chalcostibite copper antimony disulfide (space group Pnma), -2.4% uniaxial strain along [010]
functional: HSE06
largest Sb–ligand distance in the first coordination shell: 2.552 Å
mean transverse strain ε_trans: 0.633 %